Simulation summary

Calculations on HfSe3 [No. 11] with r²SCAN+rVV10 yield an electron affinity of an isolated layer of 4.86 eV, a single-layer thickness (outermost atoms, center to center) of 6.16 angstrom, an interlayer d-spacing of the bulk of 9.38 angstrom and a distance of closest approach between atoms of different layers of 3.88 angstrom.

Calculations on H_i in valentinite (Sb2O3) with hybrid DFT (HSE06) yield an E(−/+) - E_VBM of 2.35 eV and an E_CBM - E(−/+) of 0.85 eV.